First-principles data

DFT-r2SCAN run on layered hexagonal (held flat) GaN with Lu on 8.33% of the cation sites, clamped to the wurtzite phase's (0001) plane at -1% biaxial strain, one quasi-random Ga44Lu4N48 cell (remark: not checked against measurements) finished: total energy relative to the wurtzite-structure film = 553.4 meV per formula unit
DFT-r2SCAN run on calcium and silicon co-doped AlN, hexagonal BN-like polymorph with planarity enforced, 8.33% and 8.33% of cation sites respectively, clamped to the wurtzite phase's (0001) plane at +1% biaxial strain, one quasi-random Al40Ca4Si4N48 cell (remark: not checked against measurements) finished: total energy relative to the wurtzite-structure film = 398.5 meV per formula unit
r2SCAN+rVV10 run on h-BN-like GaN with 33.3% Sc substitution on the cation sublattice, layers constrained to be planar, clamped to the wurtzite phase's (0001) plane at -2% biaxial strain, one quasi-random Ga32Sc16N48 cell (remark: not checked against measurements) finished: total energy relative to the wurtzite-structure film = 447.9 meV per formula unit
DFT-r2SCAN run on h-BN-like Al0.67Sc0.33N with 16.7% La substitution on the cation sublattice, layers constrained to be planar, clamped to the wurtzite phase's (0001) plane at +2% biaxial strain, one quasi-random Al24Sc16La8N48 cell (remark: not checked against measurements) finished: total energy relative to the wurtzite-structure film = 182.8 meV per formula unit
DFT-r2SCAN run on h-BN-like AlN with 16.7% Gd substitution on the cation sublattice, layers constrained to be planar, clamped to the wurtzite phase's (0001) plane at -1% biaxial strain, one quasi-random Al40Gd8N48 cell (remark: not checked against measurements) finished: total energy relative to the wurtzite-structure film = 490.6 meV per formula unit
DFT (LDA) run on h-BN-like Al0.67Sc0.33N with 8.33% Y substitution on the cation sublattice, layers constrained to be planar, clamped to the wurtzite phase's (0001) plane at +1% biaxial strain, one quasi-random Al28Sc16Y4N48 cell (remark: not checked against measurements) finished: total energy relative to the wurtzite-structure film = 119.7 meV per formula unit
DFT (LDA) run on h-BN-like GaN with 4.17% B substitution on the cation sublattice, layers constrained to be planar, clamped to the wurtzite phase's (0001) plane at +1% biaxial strain, one quasi-random Ga46B2N48 cell (remark: not checked against measurements) finished: total energy relative to the wurtzite-structure film = 501.8 meV per formula unit
r2SCAN+rVV10 run on h-BN-like AlN with 16.7% B substitution on the cation sublattice, layers constrained to be planar, clamped to the wurtzite phase's (0001) plane at 0% biaxial strain, one quasi-random Al40B8N48 cell (remark: not checked against measurements) finished: total energy relative to the wurtzite-structure film = 364.3 meV per formula unit
HSE06 on r2SCAN+rVV10 geometries run on layered hexagonal GaN, held flat, clamped to the wurtzite phase's (0001) plane at +2% biaxial strain (remark: not checked against measurements) finished: total energy relative to the wurtzite-structure film = 491.5 meV per formula unit
DFT-r2SCAN run on h-BN-like AlN with 41.7% Sc substitution on the cation sublattice, layers constrained to be planar, clamped to the wurtzite phase's (0001) plane at -2% biaxial strain, one quasi-random Al28Sc20N48 cell (remark: not checked against measurements) finished: total energy relative to the wurtzite-structure film = 330.9 meV per formula unit
DFT-PBEsol run on layered hexagonal (held flat) GaN with B on 16.7% of the cation sites, clamped to the wurtzite phase's (0001) plane at -2% biaxial strain, one quasi-random Ga40B8N48 cell (remark: not checked against measurements) finished: total energy relative to the wurtzite-structure film = 445.7 meV per formula unit
DFT-r2SCAN run on h-BN-like Al0.75Sc0.25N with 8.33% La substitution on the cation sublattice, layers constrained to be planar, clamped to the wurtzite phase's (0001) plane at -2% biaxial strain, one quasi-random Al32Sc12La4N48 cell (remark: not checked against measurements) finished: total energy relative to the wurtzite-structure film = 470.3 meV per formula unit
r2SCAN+rVV10 run on h-BN-like AlN with 8.33% La substitution on the cation sublattice, layers constrained to be planar, clamped to the wurtzite phase's (0001) plane at +1% biaxial strain, one quasi-random Al44La4N48 cell (remark: not checked against measurements) finished: total energy relative to the wurtzite-structure film = 383.6 meV per formula unit
DFT-r2SCAN run on h-BN-like AlN with 8.33% Sc substitution on the cation sublattice, layers constrained to be planar, clamped to the wurtzite phase's (0001) plane at -1% biaxial strain, one quasi-random Al44Sc4N48 cell (remark: not checked against measurements) finished: total energy relative to the wurtzite-structure film = 465.0 meV per formula unit
HSE06 on r2SCAN+rVV10 geometries run on zinc and silicon co-doped AlN, hexagonal BN-like polymorph with planarity enforced, 8.33% and 8.33% of cation sites respectively, clamped to the wurtzite phase's (0001) plane at +1% biaxial strain, one quasi-random Al40Zn4Si4N48 cell (remark: not checked against measurements) finished: total energy relative to the wurtzite-structure film = 382.6 meV per formula unit
RPA@r2SCAN on r2SCAN+rVV10 geometries run on layered hexagonal AlN, held flat, clamped to the wurtzite phase's (0001) plane at -2% biaxial strain (remark: not checked against measurements) finished: total energy relative to the wurtzite-structure film = 605.1 meV per formula unit
DFT (LDA) run on h-BN-like GaN with 25% Sc substitution on the cation sublattice, layers constrained to be planar, clamped to the wurtzite phase's (0001) plane at 0% biaxial strain, one quasi-random Ga36Sc12N48 cell (remark: not checked against measurements) finished: total energy relative to the wurtzite-structure film = 376.6 meV per formula unit
DFT-PBEsol run on h-BN-like GaN with 50% Sc substitution on the cation sublattice, layers constrained to be planar, clamped to the wurtzite phase's (0001) plane at -2% biaxial strain, one quasi-random Ga24Sc24N48 cell (remark: not checked against measurements) finished: total energy relative to the wurtzite-structure film = 275.3 meV per formula unit
r2SCAN+rVV10 run on layered hexagonal (held flat) AlN with Gd on 33.3% of the cation sites, clamped to the wurtzite phase's (0001) plane at +2% biaxial strain, one quasi-random Al32Gd16N48 cell (remark: not checked against measurements) finished: total energy relative to the wurtzite-structure film = 281.1 meV per formula unit
DFT-r2SCAN run on h-BN-like ZnO with 66.7% Mg substitution on the cation sublattice, layers constrained to be planar, clamped to the wurtzite phase's (0001) plane at -1% biaxial strain, one quasi-random Mg32Zn16O48 cell (remark: not checked against measurements) finished: total energy relative to the wurtzite-structure film = 206.9 meV per formula unit
DFT-PBEsol run on h-BN-like ZnO with 50% Mg substitution on the cation sublattice, layers constrained to be planar, clamped to the wurtzite phase's (0001) plane at -3% biaxial strain, one quasi-random Zn24Mg24O48 cell (remark: not checked against measurements) finished: total energy relative to the wurtzite-structure film = 342.1 meV per formula unit
DFT-PBEsol run on layered hexagonal (held flat) AlN with Sc on 16.7% of the cation sites, clamped to the wurtzite phase's (0001) plane at +3% biaxial strain, one quasi-random Al40Sc8N48 cell (remark: not checked against measurements) finished: total energy relative to the wurtzite-structure film = 101.2 meV per formula unit
DFT (LDA) run on layered hexagonal (held flat) Al0.67Sc0.33N with B on 16.7% of the cation sites, clamped to the wurtzite phase's (0001) plane at +1% biaxial strain, one quasi-random Al24Sc16B8N48 cell (remark: not checked against measurements) finished: total energy relative to the wurtzite-structure film = 163.1 meV per formula unit
r2SCAN+rVV10 run on h-BN-like Al0.75Sc0.25N with 16.7% La substitution on the cation sublattice, layers constrained to be planar, clamped to the wurtzite phase's (0001) plane at -2% biaxial strain, one quasi-random Al28Sc12La8N48 cell (remark: not checked against measurements) finished: total energy relative to the wurtzite-structure film = 381.8 meV per formula unit
DFT (LDA) run on h-BN-like GaN with 8.33% B substitution on the cation sublattice, layers constrained to be planar, clamped to the wurtzite phase's (0001) plane at +1% biaxial strain, one quasi-random Ga44B4N48 cell (remark: not checked against measurements) finished: total energy relative to the wurtzite-structure film = 460.2 meV per formula unit
DFT-r2SCAN run on h-BN-like AlN with 33.3% In substitution on the cation sublattice, layers constrained to be planar, clamped to the wurtzite phase's (0001) plane at -1% biaxial strain, one quasi-random Al32In16N48 cell (remark: not checked against measurements) finished: total energy relative to the wurtzite-structure film = 583.1 meV per formula unit
r2SCAN+rVV10 run on h-BN-like GaN with 8.33% Sc substitution on the cation sublattice, layers constrained to be planar, clamped to the wurtzite phase's (0001) plane at -2% biaxial strain, one quasi-random Ga44Sc4N48 cell (remark: not checked against measurements) finished: total energy relative to the wurtzite-structure film = 624.9 meV per formula unit
DFT-r2SCAN run on h-BN-like AlN with 50% Sc substitution on the cation sublattice, layers constrained to be planar, clamped to the wurtzite phase's (0001) plane at -2% biaxial strain, one quasi-random Al24Sc24N48 cell (remark: not checked against measurements) finished: total energy relative to the wurtzite-structure film = 213.1 meV per formula unit
DFT-PBEsol run on h-BN-like Al0.75Sc0.25N with 8.33% Y substitution on the cation sublattice, layers constrained to be planar, clamped to the wurtzite phase's (0001) plane at 0% biaxial strain, one quasi-random Al32Sc12Y4N48 cell (remark: not checked against measurements) finished: total energy relative to the wurtzite-structure film = 230.2 meV per formula unit
DFT (LDA) run on layered hexagonal (held flat) ZnO with Mg on 33.3% of the cation sites, clamped to the wurtzite phase's (0001) plane at -3% biaxial strain, one quasi-random Zn32Mg16O48 cell (remark: not checked against measurements) finished: total energy relative to the wurtzite-structure film = 356.4 meV per formula unit
DFT-PBEsol run on h-BN-like GaN with 16.7% Lu substitution on the cation sublattice, layers constrained to be planar, clamped to the wurtzite phase's (0001) plane at +1% biaxial strain, one quasi-random Ga40Lu8N48 cell (remark: not checked against measurements) finished: total energy relative to the wurtzite-structure film = 383.1 meV per formula unit
DFT-r2SCAN run on h-BN-like Al0.75Sc0.25N with 8.33% Ga substitution on the cation sublattice, layers constrained to be planar, clamped to the wurtzite phase's (0001) plane at +1% biaxial strain, one quasi-random Al32Sc12Ga4N48 cell (remark: not checked against measurements) finished: total energy relative to the wurtzite-structure film = 250.2 meV per formula unit